DFT results

formula  case  method  remark  result
SiOCH model surface of methylated a-SiO$_{2}$ (2.8 Si-CH$_{3}$/nm², 1.4 OH/nm²)  reaction O-H* + SiH2(NEt2)2 → O-SiH2(NEt2)* + HNEt2 (SiH2(NEt2)2 = bis(diethylamino)silane), 10 Pa gas pressure, 1.45 nm² cell  transition-state theory on optB88-vdW//r2SCAN+rVV10  r2SCAN+rVV10 missed its lab check on sticking probabilities; a higher saddle may lie on the way; one patch of a glass that a learned potential made; the slab may have a lower form  Arrhenius activation energy of the reaction from the adsorbed state at 250 °C 0.45 eV; log10(k/s⁻¹) from the adsorbed state at 250 °C 7.7; common logarithm of the rate coefficient for the reverse process (per second) at 250 °C 7.9; log10 of the reactive sticking probability at 250 °C -0.5
amorphous Si$_{3}$N$_{4}$ surface with 4.3 NH$_{2}$ nm⁻² and 4.3 NH nm⁻²  reaction [C2H2O2]H* + RuO4 → [C2H2O2]ORuO2(OH)* at a full inhibitor layer of acetic acid (bound by AcOH + NH2* → C2H3O2* + NH3; 4.3 per nm²), 10 Pa gas pressure, 1.16 nm² cell  transition-state theory on rev-vdW-DF2//r2SCAN+rVV10  not checked against measurements; from a constrained structure, not a true saddle; its edge-sharing tetrahedra may be unusually reactive; one patch of a glass that a learned potential made; the slab has a lower form; with estimated vibrations  Arrhenius activation energy of the reaction from the adsorbed state at 250 °C 1.04 eV; log10(k/s⁻¹) from the adsorbed state at 250 °C 1.3; common logarithm of the rate coefficient for the reverse process (per second) at 250 °C 0.1; log10 of the reactive sticking probability at 250 °C -10.3
a-Al$_{2}$O$_{3}$ (7.2 OH/nm²)  reaction O-H* + HfCl4 → O-HfCl3* + HCl at a full inhibitor layer of bis(dimethylamino)dimethylsilane (bound by SiMe2(NMe2)2 + H* → SiC4H12N* + C2H7N; 1.8 per nm²), less one molecule per cell,, 10 Pa gas pressure, 1.11 nm² cell  transition-state theory on HSE06-D3(BJ)//r2SCAN+rVV10  not checked against measurements; one patch of a glass that a learned potential made; the slab has a lower form; with estimated vibrations  Arrhenius activation energy of the reaction from the adsorbed state at 250 °C 0.98 eV; log10(k/s⁻¹) from the adsorbed state at 250 °C 3.7; common logarithm of the rate coefficient for the reverse process (per second) at 250 °C 11.8; log10 of the reactive sticking probability at 250 °C 0.0
clean Mo(110)  reaction [C6H5N]H* + Mo(NMe2)4 → [C6H5N]Mo(NMe2)3* + HNMe2 (Mo(NMe2)4 = tetrakis(dimethylamido)molybdenum) at a full inhibitor layer of aniline (bound by aniline → C6H6N* + ½ H2; 2.6 per nm²), less one molecule per cell,, 10 Pa gas pressure, 1.54 nm² cell  transition-state theory on rev-vdW-DF2//r2SCAN+rVV10  not checked against measurements; an unconfirmed saddle; its electronic state is in doubt; with estimated vibrations  Arrhenius activation energy of the reaction from the adsorbed state at 250 °C 0.17 eV; log10(k/s⁻¹) from the adsorbed state at 250 °C 7.8
clean W(110)  reaction HfCl4 → HfCl3* + Cl* at a full inhibitor layer of ethanol (bound by EtOH → C2H5O* + ½ H2; 6.7 per nm²), less one molecule per cell,, 10 Pa gas pressure, 1.48 nm² cell  transition-state theory on optB88-vdW//r2SCAN+rVV10  not checked against measurements; from a constrained structure, not a true saddle; the inhibitors move aside, over an unknown barrier; the reference layer relaxed to a lower form; the top may be a constrained point on the way into the layer; with estimated vibrations  Arrhenius activation energy of the reaction from the adsorbed state at 250 °C 0.73 eV; log10(k/s⁻¹) from the adsorbed state at 250 °C 5.2; common logarithm of the rate coefficient for the reverse process (per second) at 250 °C 0.0; log10 of the reactive sticking probability at 250 °C -7.9
clean (100) surface of TiN  reaction [C4H7O]* + Mo(PhEt)2 → [C4H7O]Mo(PhEt)* + PhEt (Mo(PhEt)2 = bis(ethylbenzene)molybdenum) at a full inhibitor layer of butanal (bound by butanal → C4H7O* + ½ H2; 5.6 per nm²), 10 Pa gas pressure, 1.78 nm² cell  transition-state theory on r2SCAN+rVV10  not checked against measurements; a higher saddle may lie on the way; from a constrained structure, not a true saddle; its electronic state is in doubt; with estimated vibrations  Arrhenius activation energy of the reaction from the adsorbed state at 250 °C 4.61 eV; lg(A/s⁻¹) for the forward reaction of the adsorbed reactant, T = 250 °C 12.8; log10(k/s⁻¹) from the adsorbed state at 250 °C -31.6; common logarithm of the rate coefficient for the reverse process (per second) at 250 °C -3.5
a-Ta$_{2}$O$_{5}$ (4.7 OH/nm²)  reaction O-H* + MoO2Cl2 → O-MoO2Cl* + HCl at a full inhibitor layer of (dimethylamino)trimethylsilane (bound by SiMe3(NMe2) + H* → SiC3H9* + C2H7N; 3.9 per nm²), 10 Pa gas pressure, 1.27 nm² cell  transition-state theory on optB88-vdW//r2SCAN+rVV10  not checked against measurements; from a constrained structure, not a true saddle; one patch of a glass that a learned potential made; the constraint may raise the top; the slab has a lower form; the true top may be higher; with estimated vibrations  Arrhenius activation energy of the reaction from the adsorbed state at 400 °C 2.58 eV; log10(k/s⁻¹) from the adsorbed state at 400 °C -8.5; log10 of the reactive sticking probability at 400 °C -22.0
clean Ru(0001)  reaction [C2H3O2]* + AlMe2(OiPr) → Me* + [C2H3O2]AlMe(OiPr)* (AlMe2(OiPr) = isopropoxodimethylaluminium) at a full inhibitor layer of acetic acid (bound by AcOH → C2H3O2* + ½ H2; 7.6 per nm²), less one molecule per cell,, 10 Pa gas pressure, 1.57 nm² cell  transition-state theory on optB88-vdW//r2SCAN+rVV10  not checked against measurements; with estimated vibrations  Arrhenius activation energy of the reaction from the adsorbed state at 250 °C 0.46 eV; log10(k/s⁻¹) from the adsorbed state at 250 °C 8.6; common logarithm of the rate coefficient for the reverse process (per second) at 250 °C 0.3; log10 of the one-way (forward) rate per site in s⁻¹ at 250 °C, with no reverse reaction 2.4
a-HfO$_{2}$ (6.7 OH/nm²)  reaction O-H* + Hf(MeCp)2Me(OMe) → O-Hf(MeCp)2Me* + MeOH (Hf(MeCp)2Me(OMe) = methoxo(methyl)bis(methylcyclopentadienyl)hafnium) at a full inhibitor layer of trimethoxy(propyl)silane (bound by Si(nPr)(OMe)3 + H* → SiC5H13O2* + CH4O; 2.5 per nm²), less one molecule per cell,, 10 Pa gas pressure, 1.19 nm² cell  transition-state theory on optB88-vdW//r2SCAN+rVV10  not checked against measurements; from a constrained structure, not a true saddle; one patch of a glass that a learned potential made; the products lie above the transition state; with estimated vibrations  Arrhenius activation energy of the reaction from the adsorbed state at 250 °C 1.68 eV; log10(k/s⁻¹) from the adsorbed state at 250 °C -5.3; log10 of the reactive sticking probability at 250 °C -12.0
clean Cu(111)  reaction Ru(tmm)(CO)3 → Ru(tmm)(CO)2* + CO* (Ru(tmm)(CO)3 = tricarbonyl(trimethylenemethane)ruthenium) at a full inhibitor layer of pyridine (bound by pyridine → C5H4N* + ½ H2; 4.7 per nm²), 10 Pa gas pressure, 1.48 nm² cell  transition-state theory on optB88-vdW//r2SCAN+rVV10  not checked against measurements; a higher saddle may lie on the way; a surface atom is drawn up, over an unknown barrier; an unconfirmed saddle; with estimated vibrations  Arrhenius activation energy of the reaction from the adsorbed state at 250 °C 2.43 eV; log10(k/s⁻¹) from the adsorbed state at 250 °C -10.3; common logarithm of the rate coefficient for the reverse process (per second) at 250 °C 7.3; log10 of the one-way (forward) rate per site in s⁻¹ at 250 °C, with no reverse reaction -18.9
hydroxylated ($\bar{1}$11) surface of monoclinic ZrO$_{2}$, with 4.5 bridging OH groups per nm²  reaction O-H* + MoO2Cl2 → O-MoO2Cl* + HCl at a full inhibitor layer of bis(dimethylamino)dimethylsilane (bound by SiMe2(NMe2)2 + H* → SiC4H12N* + C2H7N; 2.3 per nm²), less one molecule per cell,, 10 Pa gas pressure, 1.33 nm² cell  transition-state theory on rev-vdW-DF2//r2SCAN+rVV10  not checked against measurements; from a constrained structure, not a true saddle; the true top may be higher; with estimated vibrations  Arrhenius activation energy of the reaction from the adsorbed state at 400 °C 0.65 eV; log10(k/s⁻¹) from the adsorbed state at 400 °C 8.4; common logarithm of the rate coefficient for the reverse process (per second) at 400 °C 8.4; log10 of the reactive sticking probability at 400 °C 0.0